Computed values

Crystal & Space group & Functional & Volumetric mass density [g/cm^3] & Signed distance to the hull of all other phases (positive above) [meV/atom] \\
\hline
Ni1 O6 Rh1 Te1 & P4$_2$nm & r²SCAN+U & 6.65 & 20 \\